Task: estimate the LDA on r2SCAN geometries result for the T2 (I3) stacking fault on (0001) in zinc sulfide (No. 186) (remark: not checked against measurements).
Answer: planar fault energy -18.8 mJ/m²

Task: estimate the RPBE on r2SCAN geometries result for the (110) stacking fault in molybdenum disilicide (No. 139) (fault vector 1/4[11̄1], 2% in-plane biaxial tensile strain) (remark: the same calculation in r2SCAN missed its lab check).
Answer: planar fault energy 182 mJ/m²

Task: estimate the LDA on r2SCAN geometries result for the intrinsic stacking fault on (111) in GaP (F-43m) (under 3% tensile strain along the plane's normal, counting the work against that constant stress) (remark: not checked against measurements).
Answer: planar fault energy 27.9 mJ/m²

Task: estimate the LDA on r2SCAN geometries result for the (111) intrinsic stacking fault in boron arsenide (No. 216) (2% biaxial compressive strain in the plane) (remark: not checked against measurements).
Answer: planar fault energy -15.7 mJ/m²

Task: estimate the RPBE on r2SCAN geometries result for the intrinsic stacking fault on (111) in a random fcc Cu0.75Ag0.25 alloy (without segregation) (remark: the same calculation in r2SCAN missed its lab check).
Answer: excess energy of the fault per unit area 26.4 mJ/m²

Q: What does LDA on r2SCAN geometries give for the IDB* inversion domain boundary on (101̄0) in aluminum nitride (No. 186) (3% tensile strain normal to the plane, including the work done against the constant normal stress) (remark: not checked against measurements)?
A: The planar fault energy is 223 mJ/m².

Task: estimate the HSE06 on r2SCAN geometries result for the (111) intrinsic stacking fault in a zinc-blende Ga₀.₅Al₀.₅As random alloy (no solute enrichment or depletion) (remark: the same calculation in r2SCAN missed its lab check).
Answer: excess energy of the fault per unit area 32.2 mJ/m²

Q: What does PBEsol on r2SCAN geometries give for the single Shockley stacking fault (4,2) on (0001) in SiC (P63mc) (6H polytype, Zhdanov numbers counted towards the Si face)?
A: The planar fault energy is 3.0 mJ/m².

Task: estimate the RPBE on r2SCAN geometries result for the extrinsic stacking fault (ESF) on (0001) in yttrium (No. 194) (remark: not checked against measurements).
Answer: planar fault energy 163 mJ/m²

Task: estimate the LDA on r2SCAN geometries result for the (111) CTB in ruthenium (No. 225) (in-plane biaxial strain of +2% (positive = tensile)) (remark: not checked against measurements).
Answer: planar fault energy -327 mJ/m²

Q: What does r2SCAN give for the (111) superlattice intrinsic stacking fault in AuCu₃ (No. 221) (translation vector 1/3[1̄1̄2], at a constant stress giving 3% contraction along the plane normal, with the work against it counted) (remark: this method missed its lab check)?
A: The planar fault energy is 72.6 mJ/m².

Task: estimate the r2SCAN result for the intrinsic SF on (111) in a disordered face-centred cubic Au₀.₉₁₇In₀.₀₈₃ alloy (no solute enrichment or depletion) (remark: this method missed its lab check).
Answer: excess energy of the fault per unit area -2.4 mJ/m²

Q: What does PBEsol on r2SCAN geometries give for the (111) CTB in indium arsenide (No. 216) (rotation twin, p = 2×10²⁰ cm⁻³) (remark: not checked against measurements)?
A: The planar fault energy is 15.6 mJ/m².

Task: estimate the PBEsol on r2SCAN geometries result for the I1 stacking fault on (0001) in gallium nitride (No. 186) (at an electron carrier density ne of 10×10^20 cm^-3) (remark: not checked against measurements).
Answer: planar fault energy 12.8 mJ/m²

Task: estimate the PBEsol on r2SCAN geometries result for the (111) intrinsic stacking fault in silicon (No. 227) (p-type, carrier concentration 2×10²⁰ cm⁻³) (remark: not checked against measurements).
Answer: planar fault energy 31.2 mJ/m²

Q: What does r2SCAN give for the superlattice extrinsic stacking fault (SESF) on (111) in TaIr₃ (No. 221) (1/3[1̄1̄2] shear on each of two adjacent planes) (remark: this method missed its lab check)?
A: The planar fault energy is 71.3 mJ/m².

Task: estimate the PBEsol on r2SCAN geometries result for the hexagonal stacking inclusion, four layers thick, on (111) in platinum (No. 225) (for the pair of bounding faces) (remark: not checked against measurements).
Answer: planar fault energy 684 mJ/m²

Task: estimate the LDA on r2SCAN geometries result for the inversion domain boundary of the type IDB* on (10-10) in ZnO (P63mc) (under 3% tensile strain along the plane's normal, counting the work against that constant stress) (remark: not checked against measurements).
Answer: planar fault energy 150 mJ/m²

Q: What does r2SCAN give for the (111) superlattice intrinsic stacking fault in scandium trialuminide (No. 221) (fault vector 1/3[1̄1̄2], 2% in-plane biaxial tensile strain) (remark: this method missed its lab check)?
A: The planar fault energy is 141 mJ/m².

Q: What does LDA on r2SCAN geometries give for the (0001) I2 intrinsic stacking fault in osmium (No. 194) (remark: not checked against measurements)?
A: The planar fault energy is 791 mJ/m².

Task: estimate the LDA on r2SCAN geometries result for the superlattice extrinsic stacking fault (SESF) on (111) in trinickel silicide (No. 221) (1/3[1̄1̄2] shear on each of two adjacent planes) (remark: the same calculation in r2SCAN missed its lab check).
Answer: planar fault energy 454 mJ/m²

Q: What does RPBE on r2SCAN geometries give for the (111) intrinsic stacking fault in aluminum (No. 225) (in-plane biaxial strain of +2% (positive = tensile)) (remark: not checked against measurements)?
A: The planar fault energy is 122 mJ/m².

Task: estimate the r2SCAN result for the intrinsic stacking fault on (111) in a random fcc Al0.667Zn0.333 alloy (without segregation) (remark: this method missed its lab check).
Answer: excess energy of the fault per unit area 185 mJ/m²

Task: estimate the PBEsol on r2SCAN geometries result for the (111) CTB in zinc selenide (No. 216) (rotational twin, free-electron concentration 10×10²⁰ cm⁻³) (remark: not checked against measurements).
Answer: planar fault energy 14.1 mJ/m²

Task: estimate the r2SCAN with an RPA correction result for the (0001) I2 intrinsic stacking fault in indium phosphide (No. 186).
Answer: planar fault energy -19.7 mJ/m²

Q: What does r2SCAN give for the IDB* inversion domain boundary on (101̄0) in cadmium sulfide (No. 186) (after a lateral shift from the ideal structure, 2% in-plane biaxial compressive strain) (remark: not checked against measurements)?
A: The planar fault energy is 119 mJ/m².

Task: estimate the RPBE on r2SCAN geometries result for the intrinsic stacking fault on (111) in Cu (Fm-3m) (in a short supercell) (remark: the same calculation in r2SCAN missed its lab check on alloys).
Answer: planar fault energy 36.2 mJ/m²

Task: estimate the r2SCAN result for the I1 stacking fault on (0001) in indium nitride (No. 186) (p-type, carrier concentration 2×10²⁰ cm⁻³) (remark: not checked against measurements).
Answer: planar fault energy 41.5 mJ/m²

Q: What does LDA on r2SCAN geometries give for the I1 stacking fault on (0001) in hafnium (No. 194) (3% out-of-plane compression, with work against the resulting constant stress counted in the energy) (remark: not checked against measurements)?
A: The planar fault energy is 224 mJ/m².

Q: What does HSE06 on r2SCAN geometries give for the hexagonal stacking inclusion, four layers thick, on (111) in boron phosphide (No. 216) (for the pair of bounding faces) (remark: not checked against measurements)?
A: The planar fault energy is 179 mJ/m².

Q: What does LDA on r2SCAN geometries give for the I1 stacking fault on (0001) in titanium (No. 194) (2% biaxial compressive strain in the plane) (remark: not checked against measurements)?
A: The planar fault energy is 193 mJ/m².

Q: What does r2SCAN give for the (110) antiphase boundary in ruthenium aluminide (No. 221) (displacement 1/2[11̄1], after in-plane sliding from the ideal geometry, 3% out-of-plane tensile strain, constant-stress work term included) (remark: this method missed its lab check)?
A: The planar fault energy is 411 mJ/m².